1. Hf2C [Fd-3m], (110) surface, 8.1 Å film: r2SCAN meta-GGA density of states N(E) averaged over approximately E_F ± 0.2 eV 0.880 states/eV per atom
2. Ca₃Y₃As₂PS₃ [Cm]: AM05 (remark: doubtful: it includes the strain energy of another functional's geometry) E_f -1.74 eV atom⁻¹
3. vanadium ditelluride [P6̄m2]: r2SCAN+D3(BJ) density of states N(E) averaged over approximately E_F ± 0.4 eV 0.402 states/eV per atom, spin polarization near the Fermi level 60.06 %, maximum site-projected spin moment 1.367 μ_B
4. In₂SeS [Pmn2₁], two-dimensional crystal, 1 monolayer: rVV10 ionisation energy 6.26 eV
5. NiSeS [R-3m]: OFR2 theoretical energy gap 0.00 eV
6. MgYAl₄, (100) slab, ~9 Å slab cut parallel to {11-20} of the hexagonal parent structure, with Ag occupying the outermost Mg sites: GGA-PBEsol theoretical energy gap 0.00 eV
7. Ni9ZnSb2 [P4/mmm], Ga substituting for Zn, 1 in 4: r2SCAN+rVV10 (remark: doubtful: it includes the strain energy of another functional's geometry) ΔE_sub -0.60 eV
8. RbAmO₂F₂ [R3̄m], (112̄0) face, d_slab = 8.5 Å: HSE12s (remark: doubtful: it includes the strain energy of another functional's geometry) surface energy σ 0.34 J/m2